{"formula": "monoclinic Pb2SnTeSe2", "sg": "Cm", "xc": "PBEsol", "cell volume per atom [Å3/atom]": 29.4}
{"formula": "rhombohedral LaAlO3", "sg": "R-3c", "case": "W substituting for Al, 1 in 8", "xc": "MS-PBEl", "remark": "doubtful: it includes the strain energy of another functional's geometry", "substitution energy E_sub [eV]": 6.39}
{"formula": "monoclinic Ti8C3N2", "sg": "C2/m", "case": "substitutional lead impurity at the titanium site (next to 3 C and 1 N), 1 in 16", "xc": "PBEsol", "substitution energy E_sub [eV]": 5.48}
{"formula": "orthorhombic Sc2InN (0 0 1)", "sg": "Cmcm", "case": "11.2 Å film", "xc": "HSE06", "theoretical band gap Eg [eV]": 0.00}
{"formula": "monoclinic Nb4AsP3", "sg": "Cm", "xc": "OFR2", "N(E) within ~0.4 eV of EF [states/eV per atom]": 0.281}
{"formula": "cubic Sc4CdZnO8", "sg": "F-43m", "case": "neutral cadmium on the scandium site, 28-atom cell", "xc": "r²SCAN", "net spin magnetization integrated over the cell [Bohr magnetons]": 1, "max. atomic spin moment ms [Bohr magnetons]": 0.176}
{"formula": "trigonal Mg2Pd4In3 (11-20)", "sg": "P-3m1", "case": "9.1 Å film", "xc": "PBEsol", "E_vac − EF [eV]": 4.35}
{"formula": "cubic VCrMnSi", "sg": "F-43m", "xc": "r²SCAN", "remark": "doubtful", "N(E) within ~0.2 eV of EF [states/eV per atom]": 0.537, "mean magnitude of the group velocity on the Fermi surface [10⁵ m/s]": 2.549, "spin polarization ratio near the Fermi energy [%]": -99.96, "max. atomic spin moment ms [Bohr magnetons]": 1.732}